DFT results

crystal	space group	functional	result
RuSbO4	#14	DFT-r2SCAN	mean Bader charge (Ru) 1.64 e; mean Bader charge (Sb) 3.02 e; mean Bader charge (O) -1.17 e
tetragonal NiPdGe	P4/nmm, #129	DFT-r2SCAN	mean Bader charge (Ni) -0.07 e; mean Bader charge (Pd) -0.19 e; mean Bader charge (Ge) 0.26 e
orthorhombic C<sub>10</sub>H<sub>10</sub>Cl<sub>6</sub>N<sub>2</sub>Os	Ibam, #72	r2SCAN+rVV10	mean Bader charge (N) -1.36 e; mean Bader charge (H) 0.23 e; mean Bader charge (Os) 1.53 e; mean Bader charge (C) 0.20 e; mean Bader charge (Cl) -0.53 e
trigonal CsLiSnBr<sub>6</sub>	P312, #149	r2SCAN+rVV10	mean Bader charge (Cs) 0.88 e; mean Bader charge (Li) 0.91 e; mean Bader charge (Sn) 1.82 e; mean Bader charge (Br) -0.60 e
orthorhombic CaEuRh<sub>2</sub>Sn<sub>4</sub>	Amm2, #38	DFT-r2SCAN	mean Bader charge (Ca) 1.38 e; mean Bader charge (Eu) 1.29 e; mean Bader charge (Rh) -1.13 e; mean Bader charge (Sn) -0.10 e
C13H14CuN4O2S	P-1	r2SCAN+rVV10	mean Bader charge (Cu) 0.97 e; mean Bader charge (C) 0.31 e; mean Bader charge (O) -1.21 e; mean Bader charge (N) -1.06 e; mean Bader charge (H) 0.13 e; mean Bader charge (S) -0.28 e
YHfGa6	P4/mmm	DFT-r2SCAN	mean Bader charge (Y) 1.47 e; mean Bader charge (Hf) 1.30 e; mean Bader charge (Ga) -0.46 e
orthorhombic PdAu<sub>8</sub>Sn<sub>2</sub>	Immm, #71	DFT-r2SCAN	mean Bader charge (Pd) 0.06 e; mean Bader charge (Au) -0.22 e; mean Bader charge (Sn) 0.86 e
CrSO4·5H2O	P-1	r2SCAN+U+rVV10	mean Bader charge (Cr) 1.57 e; mean Bader charge (H) 0.65 e; mean Bader charge (S) 4.06 e; mean Bader charge (O) -1.34 e
triclinic C<sub>7</sub>H<sub>8</sub>Br<sub>2</sub>	P-1, #2	r2SCAN+rVV10	mean Bader charge (C) -0.04 e; mean Bader charge (H) 0.05 e; mean Bader charge (Br) -0.07 e
monoclinic Ca<sub>2</sub>GaTcO<sub>6</sub>	P2<sub>1</sub>/c, #14	DFT-r2SCAN	mean Bader charge (Ca) 1.60 e; mean Bader charge (Ga) 2.02 e; mean Bader charge (Tc) 2.31 e; mean Bader charge (O) -1.26 e
MgPtAg2	P4/mmm	DFT-r2SCAN	mean Bader charge (Mg) 1.61 e; mean Bader charge (Pt) -1.14 e; mean Bader charge (Ag) -0.24 e
Ba2MnReO6	Fm-3m	r2SCAN+U	mean Bader charge (Ba) 1.60 e; mean Bader charge (Mn) 1.56 e; mean Bader charge (Re) 2.80 e; mean Bader charge (O) -1.26 e
monoclinic Li<sub>15</sub>(NH)<sub>7</sub>(NH<sub>2</sub>)	Pc, #7	DFT-r2SCAN	mean Bader charge (Li) 0.87 e; mean Bader charge (N) -1.88 e; mean Bader charge (H) 0.23 e
orthorhombic Ra<sub>2</sub>HgF<sub>8</sub>	Immm, #71	DFT-r2SCAN	mean Bader charge (Ra) 1.78 e; mean Bader charge (Hg) 1.78 e; mean Bader charge (F) -0.67 e
orthorhombic LaRhBi<sub>3</sub>	Pbcm, #57	r2SCAN+rVV10	mean Bader charge (La) 1.43 e; mean Bader charge (Rh) -0.54 e; mean Bader charge (Bi) -0.30 e
orthorhombic Y<sub>2</sub>Ni<sub>2</sub>Zn	Immm, #71	DFT-r2SCAN	mean Bader charge (Y) 1.50 e; mean Bader charge (Ni) -1.19 e; mean Bader charge (Zn) -0.62 e
Zr2Ni3AgAl2	P3m1	DFT-r2SCAN	mean Bader charge (Zr) 1.63 e; mean Bader charge (Ni) -1.63 e; mean Bader charge (Ag) -1.27 e; mean Bader charge (Al) 1.44 e
inverse spinel nickel cobalt oxide	Imma, #74	r2SCAN+U	mean Bader charge (Ni) 1.33 e; mean Bader charge (Co) 1.51 e; mean Bader charge (O) -1.09 e
triclinic CoMn<sub>2</sub>(PO<sub>4</sub>)<sub>3</sub>	P-1, #2	r2SCAN+U	mean Bader charge (Co) 1.52 e; mean Bader charge (Mn) 2.07 e; mean Bader charge (P) 3.90 e; mean Bader charge (O) -1.45 e
cubic HfTaMoIr	F-43m, #216	DFT-r2SCAN	mean Bader charge (Hf) 1.55 e; mean Bader charge (Ta) 1.08 e; mean Bader charge (Mo) -0.53 e; mean Bader charge (Ir) -2.11 e
hexagonal Ba<sub>3</sub>MgGa<sub>3</sub>	P6<sub>3</sub>/mmc, #194	DFT-r2SCAN	mean Bader charge (Ba) 1.08 e; mean Bader charge (Mg) 0.18 e; mean Bader charge (Ga) -1.14 e
PdAg4Au2	Cmmm	DFT-r2SCAN	mean Bader charge (Pd) -0.20 e; mean Bader charge (Ag) 0.14 e; mean Bader charge (Au) -0.18 e
orthorhombic C<sub>4</sub>H<sub>2</sub>O<sub>3</sub>	P2<sub>1</sub>2<sub>1</sub>2<sub>1</sub>, #19	r2SCAN+rVV10	mean Bader charge (C) 0.80 e; mean Bader charge (H) 0.16 e; mean Bader charge (O) -1.17 e
MnRh5Zn4	P4/mmm	DFT-r2SCAN	mean Bader charge (Mn) 0.85 e; mean Bader charge (Rh) -0.54 e; mean Bader charge (Zn) 0.46 e
glaserite-type Na<sub>2</sub>BaMg(PO<sub>4</sub>)<sub>2</sub>	P-3m1, #164	DFT-r2SCAN	mean Bader charge (Na) 0.90 e; mean Bader charge (Ba) 1.65 e; mean Bader charge (Mg) 1.79 e; mean Bader charge (P) 3.87 e; mean Bader charge (O) -1.62 e
monoclinic V<sub>3</sub>Ni<sub>4</sub>As<sub>4</sub>	Pm, #6	DFT-r2SCAN	mean Bader charge (V) 1.15 e; mean Bader charge (Ni) -0.13 e; mean Bader charge (As) -0.73 e
La3Ru2In2	Pnma	DFT-r2SCAN	mean Bader charge (La) 1.11 e; mean Bader charge (Ru) -1.31 e; mean Bader charge (In) -0.36 e
orthorhombic Zr<sub>2</sub>RhAu	Amm2, #38	DFT-r2SCAN	mean Bader charge (Zr) 1.67 e; mean Bader charge (Rh) -1.59 e; mean Bader charge (Au) -1.75 e
Ca4Cu3Ge	Pmm2	DFT-r2SCAN	mean Bader charge (Ca) 1.32 e; mean Bader charge (Cu) -1.23 e; mean Bader charge (Ge) -1.58 e
hexagonal MgAu<sub>2</sub>Ga	P6<sub>3</sub>/mmc, #194	DFT-r2SCAN	mean Bader charge (Mg) 1.64 e; mean Bader charge (Au) -1.09 e; mean Bader charge (Ga) 0.54 e
CaSc2Cu9	R-3m	DFT-r2SCAN	mean Bader charge (Ca) 1.38 e; mean Bader charge (Sc) 1.52 e; mean Bader charge (Cu) -0.49 e